Computed values

crystal, case, method, remark, total energy of the corresponding bulk phase relative to the bulk m-phase (P21/c) [meV per cation]
free-standing (011) slab of polar orthorhombic (Pca21) ZrO2 with 8 cation layers, "polar c axis, 1 O replaced by 2 F apiece on each surface per 38 Å² cell, faces labeled by the as-cut polarization", LDA on r²SCAN+rVV10 geometries, not checked against measurements, 40.1
free-standing (112) slab of tetragonal (P42/nmc) Hf0.5Zr0.5O2 with 7 cation layers, "Miller indices referred to a 3.6 × 3.6 × 5.2 Å cell, alternating Hf and Zr planes, clean surface", r²SCAN+rVV10, not checked against measurements, 94.9
free-standing (001) slab of tetragonal (P42/nmc) HfO2 with 2 cation layers, "2 O removed from each face of the 25 Å² slab cell with 2 F added for each one, indexed using cell edges of 3.6, 3.6 and 5.2 Å", r²SCAN on r²SCAN+rVV10 geometries, not checked against measurements, 147.5